Simulation summary

| formula | symmetry | functional | formation energy from the elements [eV per atom] |
|---|---|---|---|
| LuMn6Ge6 | P6/mmm | r²SCAN | -0.29 |
| Sb2AsS2 | C2/m | optB86b-vdW | -0.21 |
| Sc5P3 | P6_3/mcm | r²SCAN | -1.32 |
| Ag2Au9In | C2/m | r²SCAN | -0.09 |
| Ba2PtIn3 | Cm | GGA-PBEsol | -0.58 |
| Ba3NF3 | P2_1/m | r²SCAN | -2.88 |
| La3AlO6 | Ia-3 | HSE | -3.16 |
| NaCrW2O8 | P2/c | r²SCAN+U | -2.28 |
| FeVMoO7 | P-1 | r²SCAN+U | -2.00 |
| Li3LuO3 | R-3 | HSE | -2.50 |
| Ca2BiVO6 | Cmc2_1 | r²SCAN+U | -2.69 |
| Li3AgGe | R3m | r²SCAN+rVV10 | -0.29 |